First-principles data

## B2 PdCu (Pm-3m), Mo substituting for Pd, 1 in 16
vdW-DF-C09 results
remark: doubtful
net spin magnetic moment per cell: 0.003 Bohr magnetons
maximum local spin moment: 0.002 Bohr magnetons

## tetragonal BaNiSnGe2 (I4mm, No. 107), (1 0 0) surface plane, 4.6 Å thin film
BEEF-vdW results
remark: doubtful: it includes the strain energy of another functional's geometry
γ_surf: 0.59 J m-2